First-principles data

the reaction Ru(acac)2(CO)* → Ru(acac)(CO)* + acac* on Ru(10-15), acac: acetylacetonate; harmonic transition-state theory on r²SCAN+rVV10//rev-vdW-DF2 (remark: the same calculation in rev-vdW-DF2 missed its lab check on barriers; the barrier may be far too high, as the path may not begin at the reactant's lowest pose; no saddle, and the path may rise further); 200 °C forward rate constant, log10(k/s⁻¹): 8.9; 300 °C forward rate constant, log10(k/s⁻¹): 9.3; 400 °C forward rate constant, log10(k/s⁻¹): 9.7; common logarithm of the rate constant of the back reaction in s⁻¹ per site, at 300 °C and unit coverages: 1.4